DFT (r2SCAN) gives Mg on Si's site next to a vacancy of O in alpha-quartz SiO2 (P3221) (charge -2, atom: O with 1 Si at 1.55 Å and 1 Mg at 1.90 Å, 1.9 Å from the defect) (remark: the vacancy's electrons may be shared out unevenly) a Bader charge of O (ground state) of -1.59 e and a change in the Bader charge of O (from the perfect crystal) of 0.03 e.